formula & case & functional & remark & result \\
\hline
amorphous Ga-Zn-O with Ga:Zn = 1:2 & Ga atom (neighbours O at 1.80, 1.87, 1.89 and 1.89 Å; nearest metal Zn at 2.96 Å; 3.85 Å from the defect) at interstitial H (charge +1; as a hydroxyl; nearest metals Zn at 2.4 Å, Zn at 2.5 Å, Ga at 2.6 Å, Zn at 2.7 Å and Ga at 3.4 Å) & HSE06 on r²SCAN geometries & such values missed their lab check; a learned potential made the glass; includes a lasting rearrangement of the glass & nuclear quadrupole coupling constant C_Q of ⁷¹Ga -12.5 MHz; quadrupolar asymmetry parameter ηQ 0.86 \\
amorphous In-Ga-Zn oxide (In:Ga:Zn = 1:4:1) & Ga atom (bonded to 4 O at 1.83 to 1.89 Å) (the lower in coupling of 2 such), defect-free, quenched sample 3 & HSE06 on r²SCAN geometries & such values missed their lab check; a learned potential made the glass & nuclear quadrupole coupling constant C_Q of ⁷¹Ga -19.2 MHz \\
amorphous 2:3:1 indium-gallium-zinc oxide & Ga atom (bonded to 4 O; 2.68 Å from the defect) at interstitial H (charge -1; as a hydroxyl; nearest metals Zn at 2.3 Å, Zn at 2.4 Å, In at 2.6 Å, Ga at 2.6 Å and Ga at 2.7 Å) & HSE06 on r²SCAN geometries & such values missed their lab check; a learned potential made the glass; metals trap two of the electrons, and in HSE06 such forms are almost never as stable as charge +1; includes a lasting rearrangement of the glass & nuclear quadrupole coupling constant C_Q of ⁷¹Ga 8.9 MHz \\
amorphous 2:1:1 indium-gallium-zinc oxide & Ga atom (bonded to 4 O at 1.81 to 1.95 Å) (the higher in coupling of 2 such), defect-free, melt-quenched sample 8 & HSE06 on r²SCAN geometries & such values missed their lab check; a learned potential made the glass & nuclear quadrupole coupling constant C_Q of ⁷¹Ga 23.6 MHz \\